{"compound": "rhombohedral MgBe2Zn2S5", "space_group": "R3m", "method": "HSE06 hybrid DFT", "calculated band gap [eV]": 3.94}
{"compound": "MgScZr2", "system": "(110) film, about 9 Å thick, with Zn for the outermost Mg", "method": "HISS+SOC", "calculated band gap [eV]": 0.00}
{"compound": "In3Ti2SnO6", "space_group": "C2/m", "method": "HSE06 hybrid DFT", "remark": "doubtful: the cell isn't fully relaxed", "calculated band gap [eV]": 0.00}
{"compound": "(110)-oriented tetragonal V3Al surface", "space_group": "P4/mmm", "system": "10.8 Å thick film", "method": "r2SCAN meta-GGA", "calculated band gap [eV]": 0.00, "experiment": "bulk V3Al (phase not stated): band gap 0 eV (a metal, no gap)"}
{"compound": "(101)-oriented tetragonal Sc2RuZn2 surface", "space_group": "I4/mmm", "system": "12.6 Å thick film", "method": "HSE06 hybrid DFT", "calculated band gap [eV]": 0.00}
{"compound": "(10-10)-oriented trigonal Tl2ZrF6 surface", "space_group": "P-3m1", "system": "5.3 Å thick film", "method": "vdW-DF3-opt2", "calculated band gap [eV]": 5.21}
{"compound": "(110)-oriented tetragonal TaAu5 surface", "space_group": "P4/mmm", "system": "6.2 Å thick film", "method": "HSE06 hybrid DFT", "calculated band gap [eV]": 0.00}
{"compound": "SrAu2AgZn2", "space_group": "P-3m1", "system": "(10-10) surface, 7.7 Å film", "method": "DFT (PBEsol)", "calculated band gap [eV]": 0.00}
{"compound": "(100)-oriented orthorhombic ordered Mg0.4Zn0.6S surface", "space_group": "Imm2", "system": "3.9 Å thick film", "method": "HSE06 hybrid DFT", "calculated band gap [eV]": 4.25}
{"compound": "monoclinic Y6CuSe3S2", "space_group": "C2/m", "method": "HSE06 hybrid DFT", "calculated band gap [eV]": 0.00}
{"compound": "VNi7", "space_group": "Amm2", "method": "HSE06 hybrid DFT", "calculated band gap [eV]": 0.00}
{"compound": "(110)-oriented tetragonal Pd4AuZn5 surface", "space_group": "P4/mmm", "system": "4.1 Å thick film", "method": "HSE06 hybrid DFT", "calculated band gap [eV]": 0.00}